formula; symmetry; case; method; remark; ΔE_sub [eV]
2H-tin(IV) sulfide; -; Sn-site Au, on 1 of 9 sublattice sites; DFT-LDA; doubtful: it includes the strain energy of another functional's geometry; 2.01
cubic cuprous hexafluoroantimonate; Fm-3m, No. 225; Sb-site Nb, on 1 of 4 sublattice sites; PET-OMat-S (machine-learned potential); -; -4.18
monoclinic Hf3PTe3; P2_1/m, No. 11; Te-site I (4-fold site), on 1 of 12 sublattice sites; DFT (PBEsol); -; 0.14
YSc4N5; R-3m; C substituting for N (site 1 of 3), 1 in 15; DFT (r2SCAN); -; 4.32
rhombohedral gallium monosulfide; R-3m, No. 166; Ga-site Co, on 1 of 14 sublattice sites; r2SCAN+D3(BJ); -; 1.52
orthorhombic CZSiS; -; S-site O (site 2 of 3), on 1 of 16 sublattice sites; DFT (r2SCAN); -; -1.49
monoclinic In6P5As; Pm, No. 6; P-site S (site 2 of 5), on 1 of 10 sublattice sites; hybrid DFT (HSE06); doubtful: it includes the strain energy of another functional's geometry; 0.38
rhombohedral In6NP4As; R3, No. 146; P-site Si (site 2 of 2), on 1 of 8 sublattice sites; PET-MAD-S 1.6 (machine-learned potential); -; 1.70
Ta3Nb5C4; P3m1; Hf substituting for Ta (site 1 of 3), 1 in 12; r2SCAN+rVV10+SOC; doubtful: it includes the strain energy of another functional's geometry; -0.07
magnesium metasilicate post-perovskite; Cmcm, No. 63; Mg-site Ir, on 1 of 6 sublattice sites; hybrid DFT (HSE06); -; 8.18
Mg2SeTe; R3m; Cl substituting for Se, 1 in 16; hybrid DFT (HSE06); -; 1.55
rhombohedral Ba3NiO4; R-3c, No. 167; Ni-site Ga, on 1 of 4 sublattice sites; DFT (PBEsol); -; -1.45